Calculated properties

free-standing (-111) slab of monoclinic (P21/c) HfO₂ with 5 cation layers, double-sided NH₃ adsorption, 3 per side per 44 Å² cell by one-shot HSE06 on r2SCAN+rVV10 orbitals and geometries (remark: not checked against measurements; sensitive to the arrangement of H; the k-mesh can miss a band edge) -> electron affinity from the bulk CBM, averaged over both surfaces -0.55 eV
slab model of the orthorhombic Pca21 ZrO₂ (111) surface (free-standing, 5 cation layers), P ∥ c, 2 H₂O(ads) per face, 46 Å² cell by r2SCAN+rVV10 (remark: not checked against measurements; it may have no barrier to the lower form; sensitive to the arrangement of H; only metastable; the k-mesh can miss a band edge) -> bulk-based EA of the positively polarized surface 2.14 eV, Eea relative to the bulk conduction-band edge (negatively polarised face) 3.42 eV
slab model of the orthorhombic Pca21 Hf₀.₅Zr₀.₅O₂ (111) surface (free-standing, 5 cation layers), alternating hafnium and zirconium planes, polar along c, strained -1.5% in both in-plane directions, both faces bare by r2SCAN+rVV10 (remark: not checked against measurements; the k-mesh can miss a band edge) -> bulk-based EA of the positively polarized surface 1.71 eV, Eea relative to the bulk conduction-band edge (negatively polarised face) 3.87 eV